Computed values

With PET-OMat-S (machine-learned potential), we obtain for ZnMg2O3 (space group P-3m1) (+1% equibiaxial strain in (0001)) a strain energy per atom of 2.092 meV/atom and a ⟨σ∥⟩ (tension positive) of 3.356 GPa.
With r²SCAN, we obtain for Sn8Pb2Se5Te5 (space group Cm) (-0.8% equibiaxial strain in (001)) a strain energy per atom of 0.677 meV/atom and a ⟨σ∥⟩ (tension positive) of -0.428 GPa.